Q: What does rev-vdW-DF2 give for the sublimation 1/2 Ga2(C2H6NO)2(Et)4(s) → GaC6H16NO(g) (C2H6NO has SMILES NCC[O-]) (molecular crystal, space group P21/c, 2 formula units per primitive cell, hypothetical packing copied from the Al analogue) (remark: this method missed its lab check on differences between like compounds; the molecule's bonding changes as it leaves the crystal; this functional's sublimation energies depend on the pseudopotentials)?
A: The ΔE_sub (static, no vibrations) is 112.5 kJ mol⁻¹ and the heat of sublimation at 298 K is 108.3 kJ mol⁻¹.

Q: What does r²SCAN-D4//rev-vdW-DF2 give for the sublimation 1/3 Ag3(C5HF6N2)3(s) → AgC5F6HN2(g) (C5HF6N2 has SMILES FC(F)(F)c1cc(C(F)(F)F)[n-]n1) (molecular crystal, space group P-1, 2 formula units per primitive cell, an ordered model of a disordered crystal) (remark: the same calculation in rev-vdW-DF2 missed its lab check on differences between like compounds)?
A: The ΔE_sub (static, no vibrations) is 268.5 kJ mol⁻¹ and the heat of sublimation at 298 K is 260.8 kJ mol⁻¹.

Q: What does PBE0-D4//rev-vdW-DF2 give for the sublimation 1/2 Ce2(OtBu)8(s) → CeC16H36O4(g) (molecular crystal, space group P21/c, 2 formula units per primitive cell) (remark: the same calculation in rev-vdW-DF2 missed its lab check on differences between like compounds)?
A: The ΔE_sub (static, no vibrations) is 138.4 kJ mol⁻¹ and the heat of sublimation at 298 K is 132.4 kJ mol⁻¹.

Q: What does r²SCAN-D4//rev-vdW-DF2 give for solid Er(bipy)(C6H9O2)3 (C6H9O2 has SMILES CCC(=O)C=C(C)[O-]) (molecular crystal, space group P21/c, 4 formula units per primitive cell) (remark: the same calculation in rev-vdW-DF2 missed its lab check on differences between like compounds)?
A: The ΔE_sub (static, no vibrations) is 198.3 kJ mol⁻¹, the ΔH_subl at 298 K (est., static energy less 2RT) is 193.3 kJ mol⁻¹ and the change in D4 dispersion energy on sublimation (static, gas minus crystal) is 116.1 kJ mol⁻¹.